| Compound | Space group | System | Functional | Remark | Result | lab value |
|---|---|---|---|---|---|---|
| hexagonal Ti2ZnAl3 | P63/mmc | - | LDA | - | average volume per atom 14.8 Å³/atom | - |
| FeNi2Te4 | C2/m | at 10 GPa | PBEsol | - | average volume per atom 17.7 Å³/atom | - |
| TiMoGeC3 | P3m1 | +0.8% biaxial strain in the (0001) plane | PET-MAD-S 1.6 (machine-learned potential) | - | minimum optical phonon frequency ω_min at the Γ point (imaginary modes negative) 52.23 1/cm | - |
| rhombohedral CoCrF6 | R-3 | - | PBEsol+SOC | not the ground state | calculated E_gap 0.00 eV | - |
| TiAl3-type Pd3In | - | uniaxial ε_[110] = +2.25%, ε⊥ = 0 | r2SCAN | - | minimum optical phonon frequency ω_min at the Γ point (imaginary modes negative) 124.2 1/cm | - |
| tetragonal RbLiMgS2 | I-4m2 | - | MACE-MPA-0+D3(BJ) (machine-learned potential) | - | compression modulus 25 GPa | - |
| tetragonal Fe2CoNiPd4P4 | I-42m | - | HSE06 | - | density of electronic states g(E) within roughly 0.4 eV on either side of the Fermi level 0.225 states/eV per atom | - |
| cubic Ni2Si | Fm-3m | - | PBEsol+DMFT | - | calculated E_gap 0.00 eV | Ni2Si (Pnma): band gap = 0 eV (metallic, no gap) |
| orthorhombic Ga3Sb2N | Cmc21 | - | r2SCAN | - | directionally averaged lattice thermal conductivity κL at 300 K 15.03 W/(m K); Tr(κL)/3 at 300 K with zero isotopic mass variance 15.40 W/(m K) | - |
| rhombohedral Ti2Cu3Ga | R-3m | using the Sc2Cu3Ga cell parameters | r2SCAN | - | density of electronic states g(E) within roughly 0.2 eV on either side of the Fermi level 0.542 states/eV per atom; spin polarization around the Fermi energy -7.84 % | - |
| triclinic C2BrNO | P-1 | pressure: 1.5 GPa | LDA | - | calculated direct band gap 2.637 eV | - |
| triclinic AlPS3Se | P1 | - | PET-OMat-S+D3(BJ) (machine-learned potential) | - | minimum optical phonon frequency ω_min at the Γ point (imaginary modes negative) 79.67 1/cm | - |
| tetragonal SrLa2S2F4 | I4/mmm | -1% isotropic strain within the (001) plane | r2SCAN+rVV10 | - | average volume per atom 17.7 Å³/atom | - |
| rhombohedral Ta6CSb | R-3 | - | PBEsol | - | E_form -0.11 eV per atom | - |
| orthorhombic Ga2Al2BN5 | Imm2 | - | r2SCAN | doubtful | electron effective mass m* 0.42 m₀ | - |
| monoclinic Ba2H2Br3Cl | Pm | - | HSE06+BSE | - | refractive index at 589 nm including excitonic effects 1.991 | - |
| rhombohedral MnCoF6 | R-3 | - | HSE06 | not the ground state | E_form -2.50 eV per atom | - |
| calcite-type GaBO3 | R-3c | - | r2SCAN | - | modulus of rigidity (Hill average) 117.5 GPa; E_Hill 297.9 GPa; single-crystal elastic constant C11 456.1 GPa; single-crystal elastic constant C12 162.5 GPa; single-crystal elastic constant C13 114.3 GPa; single-crystal elastic constant C33 288.5 GPa | - |
| Mg5S3Te2 | I-4m2 | - | PBEsol | - | minimum optical phonon frequency ω_min at the Γ point (imaginary modes negative) 37.22 1/cm; average ε∞ 4.931; polarization-averaged long-wavelength refractive index 2.221; birefringence (ne − no) 0.002 | - |
| orthorhombic BaCaCu4Si4 | Cmmm | - | MACE-MPA-0 (machine-learned potential) | - | minimum optical phonon frequency ω_min at the Γ point (imaginary modes negative) 62.20 1/cm | - |
| tetragonal CuAl2Se4 | I-42m | - | PBEsol | without LO-TO splitting | highest optical phonon frequency at Γ 396 1/cm | - |
| monoclinic ScHfZr3 | Cm | - | HSE06 | - | calculated E_gap 0.00 eV | - |
| RuGa2Al6 | P-62m | - | PET-OMat-S (machine-learned potential) | - | single-crystal elastic constant C44 36.53 GPa; Poisson's ratio νH in the Hill approximation 0.318; longitudinal sound velocity vl (polycrystalline) 5.407 km/s; vt (polycrystal) 2.792 km/s; Debye temperature (elastic) 366.9 K | - |
| monoclinic ZrSi2O6 | C2/m | - | r2SCAN | - | static dielectric constant 25.1 | - |